Computed values

We ran HSE06 on r²SCAN geometries on an O atom (neighbours Ga at 1.82 Å (which has 4 O), In at 2.11 Å (6 O), In at 2.21 Å (4 O); 2.77 Å from the defect) at interstitial H (charge -1; as H on metal; nearest metals In at 1.7 Å, Zn at 2.8 Å, In at 3.1 Å, Ga at 3.2 Å and Ga at 3.2 Å) in amorphous indium gallium zinc oxide with an atomic ratio of In:Ga:Zn = 3:2:1 (remark: such values missed their lab check; a learned potential made the glass; usually not the lowest form at this charge; the sign means little, as η is near 1) and found that its nuclear quadrupole coupling constant C_Q of ¹⁷O is -3.95 MHz and its asymmetry parameter η of the electric field gradient tensor is 0.96.